At the r2SCAN+D3(BJ) level, C₁₀H₂₂MgN₄O₁₆P₄ in P-1 (at a pressure of 2 GPa) shows a calculated band gap of 4.66 eV.
As measured, NiWO4 (wolframite, P2/c) has a band gap of 2.97 eV. At the HSEsol level, NiWO₄ in P2/c (90° spiral spin structure) shows a calculated band gap of 3.62 eV.
At the r2SCAN+rVV10 level, V₂Pd in Fmmm shows a calculated band gap of 0.00 eV.
According to PBEsol, PtNi7 in P-6m2 (-1.2% biaxial strain in the (0001) plane) has a calculated band gap of 0.00 eV.